First-principles data

crystal & theory & remark & result \\
\hline
Langmuir–Hinshelwood step cyclo[C(CH)CHCHCHCH](a) + O(a) → cyclo[C(C)CHCHCHCH](a) + OH(a) over Ru(0001) & harmonic transition-state theory on RPBE//rev-vdW-DF2 & - & base-10 logarithm of the per-site forward rate constant in s⁻¹ at 200 °C and unit coverages -1.2; base-10 logarithm of the per-site forward rate constant in s⁻¹ at 300 °C and unit coverages 1.3; base-10 logarithm of the per-site forward rate constant in s⁻¹ at 400 °C and unit coverages 3.1; log10 of the backward rate constant in site⁻¹ s⁻¹ at 300 °C and unit coverages 4.9 \\
gas-phase dissociative ionization e⁻ + GeHMe2Cl → GeHMeCl⁺ + CH3 + 2 e⁻ & B2GP-PLYP-D3(BJ)//ωB97X-D3(BJ) & not checked against measurements & thermodynamic threshold energy at 0 K 10.74 eV \\